{"compound": "a-InGaZnO (In:Ga:Zn = 4:2:3)", "system": "Zn atom (bonded to 4 O; to 5 O without the defect; 2.67 Å from the defect) at interstitial H (charge +1; as a hydroxyl; nearest metals Zn at 2.3 Å, In at 2.4 Å, Ga at 2.5 Å, Zn at 2.7 Å and In at 3.0 Å)", "method": "DFT-r2SCAN", "remark": "not checked against measurements; a learned potential made the glass; includes a lasting rearrangement of the glass; without the cell's charged background, about 0.2 eV higher per unit of positive charge; with the core hole its sign may differ", "initial-state Zn 1s core-level shift (CLS) from the mean Zn binding energy in the defect-free film [eV]": 0.10, "initial-state chemical shift of the Zn 1s XPS binding energy from the same atom's defect-free value [eV]": -0.18}
{"compound": "a-InGaZnO (In:Ga:Zn = 5:1:6)", "system": "Zn atom (bonded to 4 O; to 5 O without the defect; 3.85 Å from the defect) at an O vacancy holding two H (charge +2; as one H on metal and a hydroxyl; the missing O was bonded to 1 In, 1 Ga and 1 Zn; nearest metals Zn at 1.7 Å, Ga at 2.0 Å, In at 2.8 Å, Zn at 3.3 Å and Zn at 3.3 Å)", "method": "DFT-r2SCAN", "remark": "not checked against measurements; a learned potential made the glass; without the cell's charged background, about 0.2 eV higher per unit of positive charge; with the core hole its sign may differ", "initial-state Zn 1s core-level shift (CLS) from the mean Zn binding energy in the defect-free film [eV]": 0.14, "initial-state chemical shift of the Zn 1s XPS binding energy from the same atom's defect-free value [eV]": 0.20}
{"compound": "a-InGaZnO (In:Ga:Zn = 1:2:1)", "system": "Zn atom (bonded to 4 O; 3.23 Å from the defect) at an O vacancy holding one H (charge +1; as H on metal; the missing O was bonded to 3 Ga; nearest metals Ga at 1.7 Å, Ga at 2.7 Å, Zn at 3.2 Å, Ga at 3.3 Å and Zn at 3.5 Å)", "method": "DFT-r2SCAN", "remark": "not checked against measurements; a learned potential made the glass; without the cell's charged background, about 0.2 eV higher per unit of positive charge; with the core hole its sign may differ", "initial-state Zn 1s core-level shift (CLS) from the mean Zn binding energy in the defect-free film [eV]": -0.18, "initial-state chemical shift of the Zn 1s XPS binding energy from the same atom's defect-free value [eV]": -0.26}
{"compound": "a-InGaZnO (In:Ga:Zn = 1:1:4)", "system": "Zn atom (bonded to 4 O; 3.69 Å from the defect) at an O vacancy holding two H (charge +2; as one H on metal and a hydroxyl; the missing O was bonded to 1 Ga and 2 Zn; nearest metals Ga at 1.8 Å, Zn at 1.9 Å, Zn at 2.9 Å, Ga at 3.3 Å and Zn at 3.4 Å)", "method": "DFT-r2SCAN", "remark": "not checked against measurements; a learned potential made the glass; without the cell's charged background, about 0.2 eV higher per unit of positive charge; with the core hole its sign may differ", "initial-state Zn 1s core-level shift (CLS) from the mean Zn binding energy in the defect-free film [eV]": 0.26, "initial-state chemical shift of the Zn 1s XPS binding energy from the same atom's defect-free value [eV]": 0.05}
{"compound": "a-InGaZnO (In:Ga:Zn = 3:1:2)", "system": "Zn atom (bonded to 4 O; 3.35 Å from the defect) at interstitial H (charge -1; as H on metal; nearest metals Ga at 1.6 Å, In at 2.2 Å, Zn at 3.2 Å, Zn at 3.3 Å and Zn at 3.3 Å)", "method": "DFT-r2SCAN", "remark": "not checked against measurements; a learned potential made the glass; usually not the lowest form at this charge; without the cell's charged background, about 0.2 eV higher per unit of positive charge; with the core hole its sign may differ", "initial-state Zn 1s core-level shift (CLS) from the mean Zn binding energy in the defect-free film [eV]": 0.42, "initial-state chemical shift of the Zn 1s XPS binding energy from the same atom's defect-free value [eV]": 0.06}
{"compound": "amorphous form of InGaZnO4", "system": "Zn atom (bonded to 4 O; 3.44 Å from the defect) at interstitial H (charge -1; as H on metal; nearest metals In at 1.8 Å, In at 1.9 Å, Ga at 3.1 Å, Ga at 3.2 Å and Zn at 3.4 Å)", "method": "DFT-r2SCAN", "remark": "not checked against measurements; a learned potential made the glass; usually not the lowest form at this charge; includes a lasting rearrangement of the glass; without the cell's charged background, about 0.2 eV higher per unit of positive charge; with the core hole its sign may differ", "initial-state Zn 1s core-level shift (CLS) from the mean Zn binding energy in the defect-free film [eV]": -0.11, "initial-state chemical shift of the Zn 1s XPS binding energy from the same atom's defect-free value [eV]": -0.07}
{"compound": "amorphous In-Zn-O with In:Zn = 1:3", "system": "Zn atom (bonded to 5 O; to 4 O without the defect; 2.72 Å from the defect) at interstitial H (charge -1; as a hydroxyl; nearest metals Zn at 2.3 Å, Zn at 2.4 Å, Zn at 2.5 Å, Zn at 2.7 Å and Zn at 2.9 Å)", "method": "DFT-r2SCAN", "remark": "not checked against measurements; a learned potential made the glass; it may ionize in a larger cell; metals trap two of the electrons, and in HSE06 such forms are almost never as stable as charge +1; includes a lasting rearrangement of the glass; without the cell's charged background, about 0.2 eV higher per unit of positive charge; with the core hole its sign may differ", "initial-state Zn 1s core-level shift (CLS) from the mean Zn binding energy in the defect-free film [eV]": -0.42, "initial-state chemical shift of the Zn 1s XPS binding energy from the same atom's defect-free value [eV]": -0.16}
{"compound": "a-InGaZnO (In:Ga:Zn = 2:1:1)", "system": "Zn atom (bonded to 5 O; 3.41 Å from the defect) at interstitial H (charge -1; as H on metal; nearest metals Ga at 1.7 Å, Ga at 1.7 Å, Ga at 2.8 Å, Ga at 3.1 Å and Zn at 3.3 Å)", "method": "DFT-r2SCAN", "remark": "not checked against measurements; a learned potential made the glass; usually not the lowest form at this charge; without the cell's charged background, about 0.2 eV higher per unit of positive charge; with the core hole its sign may differ", "initial-state Zn 1s core-level shift (CLS) from the mean Zn binding energy in the defect-free film [eV]": 0.45, "initial-state chemical shift of the Zn 1s XPS binding energy from the same atom's defect-free value [eV]": 0.16}
{"compound": "amorphous In-Ga-Zn oxide (In:Ga:Zn = 2:1:2)", "system": "Zn atom (bonded to 4 O; 3.17 Å from the defect) at an O vacancy (charge +2; the missing O was bonded to 2 In and 2 Zn; nearest metals Zn at 1.8 Å, In at 2.3 Å, Zn at 2.9 Å, In at 2.9 Å and Zn at 3.2 Å)", "method": "DFT-r2SCAN", "remark": "not checked against measurements; a learned potential made the glass; without the cell's charged background, about 0.2 eV higher per unit of positive charge; with the core hole its sign may differ", "initial-state Zn 1s core-level shift (CLS) from the mean Zn binding energy in the defect-free film [eV]": 0.14, "initial-state chemical shift of the Zn 1s XPS binding energy from the same atom's defect-free value [eV]": 0.00}
{"compound": "a-InGaZnO (In:Ga:Zn = 1:3:2)", "system": "Zn atom (bonded to 4 O; 3.38 Å from the defect) at an O vacancy (charge 0; the missing O was bonded to 1 In, 1 Ga and 1 Zn; nearest metals Zn at 1.5 Å, Ga at 1.6 Å, In at 2.5 Å, Ga at 3.1 Å and Ga at 3.1 Å)", "method": "DFT-r2SCAN", "remark": "not checked against measurements; a learned potential made the glass; with the core hole its sign may differ", "initial-state Zn 1s core-level shift (CLS) from the mean Zn binding energy in the defect-free film [eV]": -0.17, "initial-state chemical shift of the Zn 1s XPS binding energy from the same atom's defect-free value [eV]": -0.07}
{"compound": "a-InGaZnO (In:Ga:Zn = 1:1:2)", "system": "Zn atom (bonded to 4 O; 3.09 Å from the defect) at interstitial H (charge +1; as a hydroxyl; nearest metals Zn at 2.3 Å, Ga at 2.4 Å, Ga at 2.7 Å, Zn at 2.9 Å and Zn at 3.1 Å)", "method": "DFT-r2SCAN", "remark": "not checked against measurements; a learned potential made the glass; includes a lasting rearrangement of the glass; without the cell's charged background, about 0.2 eV higher per unit of positive charge; with the core hole its sign may differ", "initial-state Zn 1s core-level shift (CLS) from the mean Zn binding energy in the defect-free film [eV]": -0.11, "initial-state chemical shift of the Zn 1s XPS binding energy from the same atom's defect-free value [eV]": 0.04}
{"compound": "amorphous Ga-Zn-O with Ga:Zn = 1:5", "system": "Zn atom (with a share of the trapped electrons; neighbours O at 1.88 and 2.07 Å; nearest metal Zn at 2.54 Å; 4.51 Å from the defect) at interstitial H (charge -1; as a hydroxyl; nearest metals Zn at 2.4 Å, Zn at 2.4 Å, Zn at 2.6 Å, Zn at 2.6 Å and Zn at 3.3 Å)", "method": "DFT-r2SCAN", "remark": "not checked against measurements; a learned potential made the glass; it may ionize in a larger cell; metals trap two of the electrons, and in HSE06 such forms are almost never as stable as charge +1; includes a lasting rearrangement of the glass; without the cell's charged background, about 0.2 eV higher per unit of positive charge; with the core hole its sign may differ", "initial-state Zn 1s core-level shift (CLS) from the mean Zn binding energy in the defect-free film [eV]": 0.96, "initial-state chemical shift of the Zn 1s XPS binding energy from the same atom's defect-free value [eV]": -0.07}
{"compound": "a-InGaZnO (In:Ga:Zn = 3:2:1)", "system": "Zn atom (bonded to 4 O; 3.85 Å from the defect) at an O vacancy (charge 0; the missing O was bonded to 2 In and 2 Ga; nearest metals In at 2.1 Å, In at 2.1 Å, Ga at 2.1 Å, Ga at 2.4 Å and In at 3.5 Å)", "method": "DFT-r2SCAN", "remark": "not checked against measurements; a learned potential made the glass; with the core hole its sign may differ", "initial-state Zn 1s core-level shift (CLS) from the mean Zn binding energy in the defect-free film [eV]": 0.32, "initial-state chemical shift of the Zn 1s XPS binding energy from the same atom's defect-free value [eV]": 0.07}
{"compound": "amorphous In-Zn-O with In:Zn = 1:1", "system": "Zn atom (bonded to 4 O; 3.79 Å from the defect) at interstitial H (charge -1; as H on metal; nearest metals Zn at 1.7 Å, In at 1.9 Å, Zn at 2.5 Å, Zn at 3.2 Å and In at 3.3 Å)", "method": "DFT-r2SCAN", "remark": "not checked against measurements; a learned potential made the glass; usually not the lowest form at this charge; without the cell's charged background, about 0.2 eV higher per unit of positive charge; with the core hole its sign may differ", "initial-state Zn 1s core-level shift (CLS) from the mean Zn binding energy in the defect-free film [eV]": 0.10, "initial-state chemical shift of the Zn 1s XPS binding energy from the same atom's defect-free value [eV]": 0.01}
{"compound": "a-InGaZnO (In:Ga:Zn = 4:1:1)", "system": "Zn atom (neighbours O at 1.96, 2.04 and 2.04 Å; H at 1.75 Å; nearest metal In at 3.01 Å; 1.75 Å from the defect) at an O vacancy holding two H (charge 0; as two H on metals; the missing O was bonded to 2 In, 1 Ga and 1 Zn; nearest metals Ga at 2.0 Å, In at 2.4 Å, Zn at 2.4 Å, In at 2.5 Å and In at 3.2 Å)", "method": "DFT-r2SCAN", "remark": "not checked against measurements; a learned potential made the glass; with the core hole its sign may differ", "initial-state Zn 1s core-level shift (CLS) from the mean Zn binding energy in the defect-free film [eV]": 0.68, "initial-state chemical shift of the Zn 1s XPS binding energy from the same atom's defect-free value [eV]": 0.62}
{"compound": "a-InGaZnO (In:Ga:Zn = 2:2:1)", "system": "Zn atom (bonded to 5 O; 2.79 Å from the defect) at interstitial H (charge +1; as a hydroxyl; nearest metals Zn at 2.4 Å, In at 2.6 Å, In at 2.7 Å, Zn at 2.8 Å and Ga at 2.9 Å)", "method": "DFT-r2SCAN", "remark": "not checked against measurements; a learned potential made the glass; without the cell's charged background, about 0.2 eV higher per unit of positive charge; with the core hole its sign may differ", "initial-state Zn 1s core-level shift (CLS) from the mean Zn binding energy in the defect-free film [eV]": 0.27, "initial-state chemical shift of the Zn 1s XPS binding energy from the same atom's defect-free value [eV]": -0.10}